{"compound": "Hf₂S₃Se", "space_group": "P3m1", "system": "Va_Se⁰, 24-atom cell", "method": "GGA-PBEsol", "remark": "doubtful", "M_tot per cell [μB]": 0.007}